Simulation summary

Neutral V<sub>Ga</sub> in Ga4 Hg1 Sb4 Te1 (space group R3m) (Ga-rich chemical potentials) was studied in r2SCAN+rVV10, where its E<sub>f</sub> equals 1.54 eV. Neutral V<sub>O</sub> in TiIrO<sub>4</sub> (titanium iridium oxide) (space group Cmmm) (O-rich chemical potentials) was studied in DFT (r2SCAN), where its E<sub>f</sub> equals 3.76 eV. Neutral V<sub>Se</sub> in Al2 Cu2 Se3 Te1 (space group C2) (Se-rich chemical potentials) was studied in r2SCAN+rVV10, where its E<sub>f</sub> equals 3.22 eV. Within r2SCAN+rVV10, neutral V<sub>Sb</sub> in orthorhombic diantimony triselenide (Sb-rich chemical potentials) is found to have an E<sub>f</sub> of 2.21 eV. Within DFT (r2SCAN), neutral V<sub>O</sub> in Al2 O7 Si2 (space group C2/c) (O-rich chemical potentials) is found to have an E<sub>f</sub> of 5.97 eV. Neutral V<sub>O</sub> in Ag1 As1 O3 (space group P-1) (O-rich chemical potentials) was studied in DFT (r2SCAN), where its E<sub>f</sub> equals 1.31 eV. Within r2SCAN+U, neutral V<sub>Te</sub> in Fe2 O11 Te4 (space group P2<sub>1</sub>/c) (Te-rich chemical potentials) is found to have an E<sub>f</sub> of 5.38 eV. Within DFT (r2SCAN), neutral V<sub>N</sub> in zinc blende yttrium(III) nitride (N-rich chemical potentials) is found to have an E<sub>f</sub> of 4.30 eV.